DFT results

At the MACE-MPA-0 (machine-learned potential) level, V5Al4 [I4/mmm] (+0.5% biaxial strain in the (110) plane) shows an energy relative to the unstrained cell of 0.416 meV/atom and a mean in-plane stress, positive in tension of 0.926 GPa.

According to AM05, SrB6 [Pm-3m] (-2.25% uniaxial strain along [110]) has an energy relative to the unstrained cell of 3.606 meV/atom and a uniaxial stress, positive in tension of -4.960 GPa.

According to HSEsol+SOC, the Ag-In-Ga compound AgInGa₅ [No. 123] ((110) in-plane biaxial strain of +2.4%) (remark: doubtful) has an energy relative to the unstrained cell of 3.019 meV/atom.

At the r2SCAN meta-GGA level, the Pt-Au compound PtAu₅ [No. 189] (under uniaxial strain of -2% in the [1-100] direction) (remark: doubtful) shows an energy relative to the unstrained cell of 3.612 meV/atom.